Simulation summary

a-HfO₂ (6.7 OH/nm²), reaction O-H* + HfCl4 → O-HfCl3* + HCl at a full inhibitor layer of 3-hexyne (bound by hexyne + H* → C6H11*; 2.5 per nm²), less one molecule per cell,, 1.19 nm² periodic slab, gas held at 10 Pa
functional: transition-state theory on ωB97M-V//r2SCAN+rVV10
remark: not checked against measurements; one patch of a glass that a learned potential made; with estimated vibrations
Arrhenius activation energy of the reaction from the adsorbed state (250 °C): 0.69 eV
log10 of the rate constant of the reaction from the adsorbed state in s⁻¹ (250 °C): 6.4
log10 of the reverse rate constant in s⁻¹ (250 °C): 6.2
Arrhenius activation energy of desorption of the gaseous product (250 °C): 0.39 eV
log10 of the rate constant of desorption of the gaseous product in s⁻¹ (250 °C): 10.4
log10 of the reaction probability per collision (250 °C): 0.0

Co-substituted Pbca Hf₀.₅Zr₀.₅O₂ (antipolar orthorhombic), Co/(all cations) = 9.38%, compensating O vacancy site fraction = 4.69%, stress-free, Zr₁₅Hf₁₄Co₃O₆₁ SQS supercell, one configuration
functional: r2SCAN meta-GGA
remark: not checked against measurements
computed band gap (counting any defect levels): 1.73 eV

O vacancy with added NH near the interface of amorphous SiO₂ on amorphous InGaZnO₄, within non-crystalline InGaZnO₄, 3.3 Å from interface no. 1
functional: HISS
remark: one site in one model; a metastable level in HSE06; the same calculation in HSE06 missed its lab check
transition level above valence band of amorphous InGaZnO4 (+1/0): 1.37 eV

C at the Σ7 (321)[-111] symmetric tilt grain boundary in fcc Rh, interstitial, 3.7 solute atoms per nm²
functional: PBEsol + Landauer transport
remark: the same calculation in r2SCAN missed its lab check on pure metals' clean boundaries; may not be converged
specific resistance added to the clean boundary's: 0.001 fΩ m²
specific resistance: 0.508 fΩ m²
mean electron reflection probability: 53.8 %
Landauer conductance per area: 1.060 ×10¹⁵ S/m²

RuCp2 adsorbed on θ-TaN(0001), with a full layer of NH in the places of the next N, molecular adsorbate, areal density 1.12 nm⁻²
functional: vdW-DF2
remark: not checked against measurements; an idealized termination
adsorption energy (negative if bound): -0.52 eV

the gas-phase reaction AlF3(py) → AlF3 + pyridine, py: pyridine
functional: PBE0-D3(BJ)
Al-N distance to the leaving ligand in the reactant: 1.969 Å
total Wiberg-Mayer bond order to the leaving ligand: 0.42
relaxed force constant of the bond that breaks: 166 N/m
Bader charge on the leaving ligand in the reactant: 0.06 e
electronic dissociation energy to unrelaxed fragments: 227 kJ/mol

the gas-phase ion-pair formation e⁻ + Hf(tBu)Cl3 → Hf(tBu)Cl2⁺ (rearranged) + Cl⁻ + e⁻
functional: ωB97M-V//ωB97X-D3(BJ)
remark: not checked against measurements
thermochemical threshold energy at 0 K: 8.33 eV

strontium nickel phosphide (SrNi₅P₃) (space group Cmcm), r2SCAN-relaxed structure, a < c < b
functional: r2SCAN meta-GGA
product ρλ of resistivity and mean free path (constant mean free path, along a): 15.0 ×10⁻¹⁶ Ω m²
product ρλ of resistivity and mean free path (constant mean free path, along b): 29.3 ×10⁻¹⁶ Ω m²
product ρλ of resistivity and mean free path (constant mean free path, along c): 23.8 ×10⁻¹⁶ Ω m²
product ρλ of resistivity and mean free path (constant mean free path, from the conductivity's mean over directions): 21.0 ×10⁻¹⁶ Ω m²

SiC (space group P63mc), 4H polytype, in shear on (10-11) along [-12-10], other stresses relaxed
functional: r2SCAN meta-GGA
true shear stress (at 21% shear strain): 35.6 GPa
true shear stress (at 24.5% shear strain): 38.5 GPa
true shear stress (at 28% shear strain): 40.1 GPa
true shear stress (at 31.5% shear strain): 40.3 GPa
true shear stress (at 35% shear strain): 39.3 GPa

a-InGaO (In:Ga = 1:2), O atom (bonded to 1 In and 2 Ga at 1.87 to 2.14 Å), defect-free, melt-quenched sample 2
functional: r2SCAN meta-GGA
remark: such values missed their lab check; a learned potential made the glass
quadrupole coupling C_Q of ¹⁷O: 5.37 MHz
field-gradient asymmetry η: 0.21

interstitial H near Si₃N₄-covered polar faces of Al₀.₂₅Ga₀.₇₅N, 3.6 Å into the Al0.25Ga0.75N from interface 1, the metal face, (0001), of Al0.25Ga0.75N against Si3N4, bonded to 1 N at charge +1, bonded to 1 Al + 2 Ga at charge -1
functional: HISS
remark: one site in one model; a metastable level in HSE06; the H stays a proton, with its electrons on the stack's own atoms; the same calculation in HSE06 missed its lab check
transition level above valence band of Al0.25Ga0.75N (+1/0): 3.93 eV

AlN(10-10), with one NH2 on each top Al and one H on each top N, etch step *Al + *NH2 + HF(g) + H2O(g) → *Al-F + H2O(g) + NH3(g) (HF turning NH2 into NH3, with H2O as the proton's relay), 0.93 nm² cell
functional: r2SCAN+rVV10
zero-point correction to the activation barrier (from an intermediate): 0.02 eV
zero-point correction to the transition-state energy (relative to the separated reactants): 0.27 eV
zero-point correction to the co-adsorption energy of both molecules before reaction: 0.17 eV
zero-point correction to the reaction energy (from the separated reactants to the separated products): 0.04 eV

alpha-aluminium oxide (space group R-3c), indium incorporated on the aluminum sublattice (In_Al), charge +1, spin 1/2, about C1 symmetry, nucleus: Al with 6 O at 1.82 to 2.00 Å, 1.86 Å from the atom with the most spin
functional: HSE06 hybrid DFT
remark: the isotropic part lacks core polarization
isotropic ²⁷Al hyperfine coupling a: -26.8 MHz
axial ²⁷Al hyperfine coupling b (A∥ = a + 2b): 0.75 MHz

a-SiO₂ (4.1 OH/nm²), reaction O-H* + Zr(NMe2)4 → O-Zr(NMe2)3* + HNMe2 (Zr(NMe2)4 = tetrakis(dimethylamido)zirconium) at a full inhibitor layer of (dimethylamino)trimethylsilane (bound by SiMe3(NMe2) + H* → SiC3H9* + C2H7N; 2.8 per nm²), 1.45 nm² periodic slab, gas held at 10 Pa
functional: transition-state theory on optB88-vdW//r2SCAN+rVV10
remark: not checked against measurements; one patch of a glass that a learned potential made; the slab has a lower form; with estimated vibrations
log10 of the net rate per site in s⁻¹, ignoring competing reactions (150 °C): -13.4
log10 of the net rate per site in s⁻¹, ignoring competing reactions (250 °C): -12.1
log10 of the net rate per site in s⁻¹, ignoring competing reactions (350 °C): -11.1

bare Ru(0001), reaction Et2S → C2H5S* + C2H5* (Et2S = diethyl sulfide), 1.01 nm² cell
functional: RPBE//r2SCAN+rVV10
remark: not checked against measurements
reaction energy (from the separated reactants to the adsorbed products): -1.14 eV

amorphous InGaZnO4, O atom (bonded to 1 Ga and 2 Zn; 2.76 Å from the defect) at interstitial H (charge +1; as a hydroxyl; nearest metals In at 2.6 Å, In at 2.7 Å, Ga at 3.0 Å, Ga at 3.0 Å and Zn at 3.4 Å)
functional: LAK on r2SCAN geometries
remark: such values missed their lab check; a learned potential made the glass
quadrupole coupling C_Q of ¹⁷O: 5.58 MHz